formula; symmetry; functional; result
intermetallic AgAu4Sn; C2/m; DFT-r2SCAN; elastic constant (C46) -4.2 GPa
intermetallic Pt5Cu2Ga; Pbam; DFT-r2SCAN; resistivity times mean free path along worst axis 15.6 ×10⁻¹⁶ Ω m²
barium manganese sulfide (Ba3MnS5); I4/mcm; r2SCAN+rVV10; "mean Bader charge (Ba) 1.49 e; mean Bader charge (Mn) 1.22 e; mean Bader charge (S) -1.13 e"
CuNi2S3; Fdd2; DFT-r2SCAN; "nearest neighbours (Ni–S) 2.18 Å; nearest neighbours (Cu–S) 2.25 Å"